Calculated properties

When Cd6BeS3Te4 (R3m) (at 2 GPa) is calculated with r2SCAN, the atomic volume is 28 Å³ per atom. We ran r2SCAN on monoclinic HgMgSe3TeZn2 (Cm, No. 8) (ε_biax = -3% in the (001) plane) and found that its atomic volume is 26 Å³ per atom. We ran PBEsol on CaFe5 (P6/mmm) and found that its atomic volume is 14 Å³ per atom. When rhombohedral Mg2Pb5Se2Te5 (R3m, No. 160) is calculated with GFN1-xTB (tight binding), the atomic volume is 26 Å³ per atom. When tetragonal IrMgSc2 (P4/mmm, No. 123) (ε_biax = +1% in the (110) plane) is calculated with vdW-DF-C09, the atomic volume is 20 Å³ per atom. When Ca2PdAu3Al2 (P3m1) is calculated with HSEsol+SOC, the atomic volume is 20 Å³ per atom. We ran PBEsol on triclinic Nb4Ni9Ti2 (P-1, No. 2) and found that its atomic volume is 13 Å³ per atom. When rhombohedral Be3CdHg3S7 (R3m, No. 160) (+1% uniaxial strain parallel to [0001]) is calculated with SevenNet-0 (machine-learned potential), the atomic volume is 21 Å³ per atom.